DFT results

TiTa2Te4 (C2/m), (110) surface plane, 3.5 Å film; HSE06; highest spin magnetic moment among all atomic sites: 1.531 μ_B
Cd2ZnSeTe2 (Cmc21), (010) surface plane, 7.6 Å film; r²SCAN+SOC (remark: doubtful: it includes the strain energy of another functional's geometry); γ_surf: 0.26 J/m^2
La7NdRh2Ag6 (Fmm2); PBEsol; ρ_calc: 7.835 g/cc; average nearest-neighbor distance: 2.933 Å; mean nearest-neighbour (NN) separation for lanthanum: 2.998 Å; mean nearest-neighbour (NN) separation for neodymium: 2.816 Å
Zr2Co2Al (Immm), (100) surface plane, 6.0 Å film; PBEsol; electron work function: 4.38 eV
Zr3Pd4Sb2As2 (I-42m); rSCAN; average electron effective mass: 0.30 m₀
Mg4Pt5Sn6 (Cm), neutral magnesium-on-platinum antisite defect (site 4 of 5), 45-atom cell, from the pure elements; r2SCAN; formation enthalpy: 2.59 eV
Sr2Cu, (110)-cut slab, about 8 Å thick; PBEsol; computed energy band gap: 0.00 eV
LiN3 (R-3m), carbon-for-nitrogen substitution (1-fold site), 1 in 24; PBEsol+SOC; net magnetic moment of the simulation cell (spin only): 0.998 μ_B; highest spin magnetic moment among all atomic sites: 0.352 μ_B; largest magnitude of the atomic orbital moment μ_L: 0.008 μ_B
ScHfP2 (I41/amd), (110) surface plane, 5.5 Å film; r²SCAN+SOC; electron work function: 3.96 eV
Pd3Au (I4/mmm), (100) surface plane, 5.9 Å film; r²SCAN+SOC; density of states within about 0.2 eV of the Fermi energy: 1.576 states/eV per atom
Mg3MoO6 (R-3), tungsten-for-molybdenum substitution (site 1 of 2), 1 in 4; r²SCAN0; computed maximum bandgap in the neighbourhood of the Fermi energy: 4.938 eV; computed E_LUMO − E_HOMO: 4.938 eV
BaGaAlTe4 (P4/nbm), (100) surface plane, 12.6 Å film; LDA; electron affinity: 4.14 eV